H₂O* dissociation to OH* + H* at the (111) surface of molybdenum by harmonic transition-state theory on RPBE//rev-vdW-DF2 => log10 k_f(200 °C) in s⁻¹ 8.2, log10 k_f(300 °C) in s⁻¹ 9.0, log10 k_f(400 °C) in s⁻¹ 9.5, log10 k_b (s⁻¹ per site, unit coverages) at 300 °C 0.5, log10 of the reaction probability per gas-surface collision at 300 °C -2.9
reaction Ru(C6H6)(chd)* → Ru(chd)* + C6H6* on Ru(0001) precovered with 5.0 O per nm², 1.59 nm² cell, chd: 1,3-cyclohexadiene by harmonic transition-state theory on optB88-vdW//rev-vdW-DF2 (remark: the same calculation in rev-vdW-DF2 missed its lab check on clean surfaces' barriers; DFT didn't follow the whole path; the saddle is mainly another motion than the bond's breaking; may be too fast, as any rise to the separated fragments isn't counted) => log10 k_f(200 °C) in s⁻¹ 0.1, log10 k_f(300 °C) in s⁻¹ 2.2, log10 k_f(400 °C) in s⁻¹ 3.6
CHNH* dissociation to HCN* + H* at the (111) surface of iridium by harmonic transition-state theory on optB88-vdW//rev-vdW-DF2 (remark: the same calculation in rev-vdW-DF2 missed its lab check on barriers) => log10 k_f(200 °C) in s⁻¹ -0.3, log10 k_f(300 °C) in s⁻¹ 2.0, log10 k_f(400 °C) in s⁻¹ 3.7, log10 k_b (s⁻¹ per site, unit coverages) at 300 °C 5.3
SiCl₂OCH(CH₃)₂_ad → SiClOCH(CH₃)₂_ad + Cl_ad on TiSi₂(021) (C49 phase, Si termination, axes b > c > a) by harmonic transition-state theory on rev-vdW-DF2 (remark: this method missed its lab check on barriers; the barrier may be too low, as DFT didn't follow the whole path) => log10 k_f(200 °C) in s⁻¹ 9.7, log10 k_f(300 °C) in s⁻¹ 10.3, log10 k_f(400 °C) in s⁻¹ 10.7, log10 k_b (s⁻¹ per site, unit coverages) at 300 °C 5.9
CH₃C* dissociation to CH₂C* + H* at the (111) surface of rhodium by harmonic transition-state theory on rev-vdW-DF2 (remark: this method missed its lab check on barriers) => log10 k_f(200 °C) in s⁻¹ 4.5, log10 k_f(300 °C) in s⁻¹ 5.9, log10 k_f(400 °C) in s⁻¹ 6.9, log10 k_b (s⁻¹ per site, unit coverages) at 300 °C 7.5